Computed values

- aqueous GeH2(OH)-TeGeH3 + HF reaction (Ge–Te cleavage, GeTe cluster model), extra explicit waters: 3, etchant: 1 M, mechanism: associative, path: alternative to the lowest found: LC-ωPBE-D3(BJ)/SMD//B3LYP-D4 (remark: this method missed its lab check) Gibbs free energy of activation ΔG‡ at 25 °C for the greatest climb from the reactants or any previously reached minimum 65.3 kJ/mol
- Si–H cleavage of SiH3-H by F⁻ (in water), microsolvated by 3 extra waters, 1 mol/L etchant, associative route: DLPNO-CCSD(T)/CBS//B3LYP-D4 plus ωB97M-V/SMD solvation (remark: this method missed its lab check) Gibbs free energy of activation ΔG‡ at 25 °C for the greatest climb from the reactants or any previously reached minimum 115.3 kJ/mol, log10(k_Eyring/s⁻¹) per bond at 25 °C with 1 mol/L etchant -7.4
- splitting of the Ge–H bond in Ge(GeH3)2(OH)–H (a cluster mimicking Ge) by molecular water under aqueous conditions, adduct-free direct route in pure H₂O, 3 explicit waters in addition to the reactants: PBE0-D3(BJ)/SMD//B3LYP-D4 (remark: this method missed its lab check; ωB97M-V's barriers for Ge and SiGe are far above those from measured etch rates) Gibbs free energy of activation ΔG‡ at 25 °C for the greatest climb from the reactants or any previously reached minimum 147.9 kJ/mol, log10(k_Eyring/s⁻¹) per bond at 25 °C in pure water -13.1
- cleavage of the Sc–O bond by aqueous F⁻ in the Sc(OH)F(H2O)-OSc(OH)2(H2O) cluster model of Sc2O3, 1 M etchant, 3 extra explicit solvent waters, competing path to the lowest found, bond from metal to incoming group forms first: ωB97M-V/C-PCM//B3LYP-D4 (remark: this method missed its lab check; the metal has fewer neighbors than in many solids, so may react far more easily than its film; the metal may hold too few waters; ωB97M-V's barriers on metals are below measured ones; forms with a further bridge, which can be much lower, were left out) Gibbs free energy of activation ΔG‡ at 25 °C for the greatest climb from the reactants or any previously reached minimum 53.4 kJ/mol
- aqueous cleavage of the Y-O bond of Y(OH)2(H2O)-OSi(OH)3 (a cluster model of a silicate of Y) by water, 3 extra explicit H2O, pure water, hydrolysis reaction: r2SCAN-D4/SMD//B3LYP-D4 (remark: this method missed its lab check; the metal has fewer neighbors than in many solids, so may react far more easily than its film; the metal may hold too few waters; ωB97M-V's barriers on metals are below measured ones; forms with a further bridge, which can be much lower, were left out) Gibbs free energy of activation ΔG‡ at 25 °C for the greatest climb from the reactants or any previously reached minimum 39.8 kJ/mol, log10(k_Eyring/s⁻¹) per bond at 25 °C in pure water 5.8
- aqueous-phase Si–C bond cleavage by H2O in Si(OH)3-CH2SiH3 (SiC or SiCO cluster model), 4 additional explicit water molecules, pure water, associative mechanism: LC-ωPBE-D3(BJ)/SMD//B3LYP-D4 (remark: this method missed its lab check) Gibbs free energy of activation ΔG‡ at 25 °C for the greatest climb from the reactants or any previously reached minimum 191.6 kJ/mol, log10(k_Eyring/s⁻¹) per bond at 25 °C in pure water -20.8
- the aqueous cleavage of the Si-Si bond of SiH(OSiH3)2-SiH3 (a cluster model of silicon's native oxide) by F⁻, 3 further explicit waters, etchant at 1 mol/L, an alternative to the lowest path found, associative path: ωB97M-V/SMD//B3LYP-D4 (remark: this method missed its lab check; rough, as a constrained structure stands in for a saddle) Gibbs free energy of activation ΔG‡ at 25 °C for the greatest climb from the reactants or any previously reached minimum 53.0 kJ/mol
- the aqueous cleavage of the Si-O bond of Si(OH)F2-OSiH3 (a cluster model of SiO2) by F⁻, 3 further explicit waters, etchant at 1 mol/L, associative path: LC-ωPBE-D3(BJ)/SMD//B3LYP-D4 (remark: this method missed its lab check) Gibbs free energy of activation ΔG‡ at 25 °C for the greatest climb from the reactants or any previously reached minimum 65.4 kJ/mol, log10(k_Eyring/s⁻¹) per bond at 25 °C with 1 mol/L etchant 1.3
- the aqueous cleavage of the Si-Ge bond of Si(GeH3)(OH)2-GeH3 (a cluster model of SiGe) by HF2⁻, 3 further explicit waters, etchant at 1 mol/L, associative path: r2SCAN-D4/SMD//B3LYP-D4 (remark: this method missed its lab check; ωB97M-V's barriers for Ge and SiGe are far above those from measured etch rates) Gibbs free energy of activation ΔG‡ at 25 °C for the greatest climb from the reactants or any previously reached minimum 47.6 kJ/mol, log10(k_Eyring/s⁻¹) per bond at 25 °C with 1 mol/L etchant 4.5
- aqueous cleavage of the Si-O bond of SiF3-OGe(OH)3 (a cluster model of SiGe's oxide) by water (helped by H3PO4), extra explicit waters: 3, etchant: 1 M, mechanism: associative, path: alternative to the lowest found: PBE0-D3(BJ)/SMD//B3LYP-D4 (remark: this method missed its lab check) Gibbs free energy of activation ΔG‡ at 25 °C for the greatest climb from the reactants or any previously reached minimum 42.6 kJ/mol
- Si–N bond cleavage by aqueous H2F3⁻ in the silicon nitride cluster model Si(NHSiH3)3-NH2, microsolvated by 3 extra waters, 1 mol/L etchant, associative route: ωB97M-V/C-PCM//B3LYP-D4 (remark: this method missed its lab check; ωB97M-V's Si-N barriers are far below those from measured etch rates) Gibbs free energy of activation ΔG‡ at 25 °C for the greatest climb from the reactants or any previously reached minimum 35.8 kJ/mol, log10(k_Eyring/s⁻¹) per bond at 25 °C with 1 mol/L etchant 6.5
- aqueous acid attack by H3O⁺ on cluster-modeled InN (In(OH)2(H2O)-NHIn(OH)2(H2O)) with hydrolytic In-N bond rupture, 3 additional explicit water molecules, 1 M etchant, hydrolysis: r2SCAN-D4/SMD//B3LYP-D4 (remark: this method missed its lab check; the metal has fewer neighbors than in many solids, so may react far more easily than its film; the metal may hold too few waters; ωB97M-V's barriers on metals are below measured ones; forms with a further bridge, which can be much lower, were left out) Gibbs free energy of activation ΔG‡ at 25 °C for the greatest climb from the reactants or any previously reached minimum 72.4 kJ/mol, log10(k_Eyring/s⁻¹) per bond at 25 °C with 1 mol/L etchant 0.1
- oxidative reaction of H2O2 with the Si–H bond of the silicon model cluster SiH(SiH3)2–H in aqueous medium, reactants plus 3 explicit H2O, etchant conc. 1 M, multistep oxidative route: r2SCAN-D4/SMD//B3LYP-D4 (remark: this method missed its lab check) Gibbs free energy of activation ΔG‡ at 25 °C for the greatest climb from the reactants or any previously reached minimum 103.1 kJ/mol, log10(k_Eyring/s⁻¹) per bond at 25 °C with 1 mol/L etchant -5.3
- aqueous cleavage of the Si-O bond of SiF2-O in the ring SiF2O(SiH2O)3 (a cluster model of SiO2) by HF, extra explicit waters: 3, etchant: 1 M, mechanism: associative, path: alternative to the lowest found: ωB97M-V/SMD//B3LYP-D4 (remark: this method missed its lab check) Gibbs free energy of activation ΔG‡ at 25 °C for the greatest climb from the reactants or any previously reached minimum 42.8 kJ/mol
- the aqueous cleavage of the Ge-H bond of GeH(GeH3)2-H (a cluster model of germanium) by water (helped by HF), 3 further explicit waters, etchant at 1 mol/L, direct path with no adduct: ωB97M-V/SMD//B3LYP-D4 (remark: this method missed its lab check; ωB97M-V's barriers for Ge and SiGe are far above those from measured etch rates) Gibbs free energy of activation ΔG‡ at 25 °C for the greatest climb from the reactants or any previously reached minimum 152.4 kJ/mol, log10(k_Eyring/s⁻¹) per bond at 25 °C with 1 mol/L etchant -13.9, per-bond log_10(k_TST/L mol⁻¹ s⁻¹) at 25 °C in the dilute limit -13.9
- Si–Si bond cleavage in the silicon cluster model SiH3-SiH3 by HCl in water, extra explicit H2O: 3, etchant: 1 mol/L, preassociated, pathway: direct, no adduct: DLPNO-CCSD(T)/CBS//B3LYP-D4 plus ωB97M-V/SMD solvation (remark: this method missed its lab check) Gibbs free energy of activation ΔG‡ at 25 °C for the greatest climb from the reactants or any previously reached minimum 137.7 kJ/mol, log₁₀(k_TST/s⁻¹) per bond (25 °C, [preassociated etchant] = 1 M) -11.3
- F⁻-induced Si–N bond scission in Si(OH)3-NHSiH3 (a cluster representing silicon nitride) in water, no further explicit waters, etchant at 1 mol/L, associative path: PBE0-D3(BJ)/SMD//B3LYP-D4 (remark: this method missed its lab check; with so few waters the separated reactants lie too high, so the etchant seems too reactive; ωB97M-V's Si-N barriers are far below those from measured etch rates) Gibbs free energy of activation ΔG‡ at 25 °C for the greatest climb from the reactants or any previously reached minimum 70.7 kJ/mol, log10(k_Eyring/s⁻¹) per bond at 25 °C with 1 mol/L etchant 0.4
- Ge-Ge scission by H2F3⁻(aq) (Ge model cluster: GeH2(GeH3)-GeH3), 3 additional explicit waters, etchant concentration 1 mol/L, direct mechanism with no adduct formation, alternative to the lowest-energy path located: r2SCAN-D4/SMD//B3LYP-D4 (remark: this method missed its lab check; ωB97M-V's barriers for Ge and SiGe are far above those from measured etch rates) Gibbs free energy of activation ΔG‡ at 25 °C for the greatest climb from the reactants or any previously reached minimum 147.2 kJ/mol
- the aqueous cleavage of the Si-O bond of SiF2-O in the ring SiF2O(SiH2O)4 (a cluster model of SiO2) by HF, 3 further explicit waters, etchant at 1 mol/L, an alternative to the lowest path found, associative path: r2SCAN-D4/SMD//B3LYP-D4 (remark: this method missed its lab check) Gibbs free energy of activation ΔG‡ at 25 °C for the greatest climb from the reactants or any previously reached minimum 43.9 kJ/mol
- aqueous germanium–hydrogen bond oxidation in the GeH(SiH3)2–H cluster model of SiGe with H2O2 as the oxidant, one-step oxidation, [etchant] = 1 M, 3 extra explicit H2O: PBE0-D3(BJ)/SMD//B3LYP-D4 (remark: this method missed its lab check; B3LYP-D4 and ωB97M-V disagree, so the saddle may be misplaced; ωB97M-V's barriers for Ge and SiGe are far above those from measured etch rates) Gibbs free energy of activation ΔG‡ at 25 °C for the greatest climb from the reactants or any previously reached minimum 126.6 kJ/mol, log10(k_Eyring/s⁻¹) per bond at 25 °C with 1 mol/L etchant -9.4
- aqueous Si-Si cleavage reaction between HF and the Si(SiH3)2(OH)-SiH3 cluster model of silicon, extra explicit waters: 6, etchant: 1 M, mechanism: associative, path: alternative to the lowest found: r2SCAN-D4/SMD//B3LYP-D4 (remark: this method missed its lab check) Gibbs free energy of activation ΔG‡ at 25 °C for the greatest climb from the reactants or any previously reached minimum 95.3 kJ/mol
- the aqueous cleavage of the Si-O bond of Si(OH)2F-OSi(OH)3 (a cluster model of SiO2) by water (helped by H2SO4), 3 further explicit waters, etchant at 1 mol/L, its parts already together, associative path: LC-ωPBE-D3(BJ)/SMD//B3LYP-D4 (remark: this method missed its lab check) Gibbs free energy of activation ΔG‡ at 25 °C for the greatest climb from the reactants or any previously reached minimum 59.5 kJ/mol, log₁₀(k_TST/s⁻¹) per bond (25 °C, [preassociated etchant] = 1 M) 2.4
- H3O⁺-assisted Si–O bond scission by HF in the hafnium silicate cluster Si(OH)3-OHf(OH)3 in water, 1 M pre-complexed etchant, +3 explicit H2O, associative route, alternative to the lowest route found: PBE0-D3(BJ)/SMD//B3LYP-D4 (remark: this method missed its lab check; the metal has fewer neighbors than in many solids, so may react far more easily than its film; the metal may hold too few waters; forms with a further bridge, which can be much lower, were left out) Gibbs free energy of activation ΔG‡ at 25 °C for the greatest climb from the reactants or any previously reached minimum 75.1 kJ/mol
- aqueous cleavage of the Si-O bond of Si(OH)3-OSO2OH (a cluster model of SiO2 in sulfuric acid) by H3PO4, microsolvated by 3 extra waters, 1 mol/L etchant, associative route: ωB97M-V/SMD//B3LYP-D4 (remark: this method missed its lab check) Gibbs free energy of activation ΔG‡ at 25 °C for the greatest climb from the reactants or any previously reached minimum 36.5 kJ/mol, log10(k_Eyring/s⁻¹) per bond at 25 °C with 1 mol/L etchant 6.4
- Si–N bond-breaking reaction between H2SO4 and Si(NH2)3-N(SiH3)2 (silicon nitride in the cluster approximation) under aqueous conditions, 1 M pre-complexed etchant, +3 explicit H2O, associative route, alternative to the lowest route found: LC-ωPBE-D3(BJ)/SMD//B3LYP-D4 (remark: this method missed its lab check; ωB97M-V's Si-N barriers are far below those from measured etch rates) Gibbs free energy of activation ΔG‡ at 25 °C for the greatest climb from the reactants or any previously reached minimum 78.9 kJ/mol
- the aqueous cleavage of the Si-N bond of Si(NH2)3-NHSiF3 (a cluster model of silicon nitride) by HF with H3O⁺, 3 further explicit waters, etchant at 1 mol/L, its parts already together, an alternative to the lowest path found, associative path: LC-ωPBE-D3(BJ)/SMD//B3LYP-D4 (remark: this method missed its lab check; ωB97M-V's Si-N barriers are far below those from measured etch rates) Gibbs free energy of activation ΔG‡ at 25 °C for the greatest climb from the reactants or any previously reached minimum 91.5 kJ/mol
- Si–H bond cleavage in the silicon cluster model Si(SiH3)2(OH)-H by OH⁻ in aqueous solution, microsolvated by 3 extra waters, 1 mol/L etchant, associative route: PBE0-D3(BJ)/SMD//B3LYP-D4 (remark: this method missed its lab check) Gibbs free energy of activation ΔG‡ at 25 °C for the greatest climb from the reactants or any previously reached minimum 58.7 kJ/mol, log10(k_Eyring/s⁻¹) per bond at 25 °C with 1 mol/L etchant 2.5
- aqueous cleavage of the Si-O bond of Si(OH)2-O in the ring Si(OH)2O(Si(OH)2O)3 (a cluster model of SiO2) by water (helped by H3PO4), microsolvated by 3 extra waters, 1 mol/L etchant, associative route: ωB97M-V/SMD//B3LYP-D4 (remark: this method missed its lab check) Gibbs free energy of activation ΔG‡ at 25 °C for the greatest climb from the reactants or any previously reached minimum 75.6 kJ/mol, log10(k_Eyring/s⁻¹) per bond at 25 °C with 1 mol/L etchant -0.4, per-bond log_10(k_TST/L mol⁻¹ s⁻¹) at 25 °C in the dilute limit 2.1
- the aqueous cleavage of the Si-N bond of Si(NHSiH3)2F-NHSiH3 (a cluster model of silicon nitride) by F⁻, 3 further explicit waters, etchant at 1 mol/L, an alternative to the lowest path found, associative path: DLPNO-CCSD(T)/CBS//B3LYP-D4 plus ωB97M-V/SMD solvation (remark: this method missed its lab check; ωB97M-V's Si-N barriers are far below those from measured etch rates) Gibbs free energy of activation ΔG‡ at 25 °C for the greatest climb from the reactants or any previously reached minimum 87.3 kJ/mol
- aqueous Si–N bond cleavage in Si(NHSiH3)3-NH2 (Si3N4 cluster model) by H2O with the assistance of H2SO4, 3 additional explicit water molecules, 1 M preassociated etchant, associative pathway: PBE0-D3(BJ)/SMD//B3LYP-D4 (remark: this method missed its lab check; ωB97M-V's Si-N barriers are far below those from measured etch rates) Gibbs free energy of activation ΔG‡ at 25 °C for the greatest climb from the reactants or any previously reached minimum 42.6 kJ/mol, log₁₀(k_TST/s⁻¹) per bond (25 °C, [preassociated etchant] = 1 M) 5.3
- aqueous cleavage of the B-N bond of B(OH)2-NHB(NH2)2 (a cluster model of boron nitride) by HF with H3O⁺, 1 M pre-complexed etchant, +3 explicit H2O, associative route, alternative to the lowest route found: PBE0-D3(BJ)/SMD//B3LYP-D4 (remark: this method missed its lab check) Gibbs free energy of activation ΔG‡ at 25 °C for the greatest climb from the reactants or any previously reached minimum 55.8 kJ/mol
- cleavage of the Ge–O bond by aqueous F⁻ in the Ge(OH)3-OGe(OH)3 cluster model of GeO2, extra explicit waters: 3, etchant: 1 M, mechanism: associative, path: alternative to the lowest found: LC-ωPBE-D3(BJ)/SMD//B3LYP-D4 (remark: this method missed its lab check) Gibbs free energy of activation ΔG‡ at 25 °C for the greatest climb from the reactants or any previously reached minimum 65.3 kJ/mol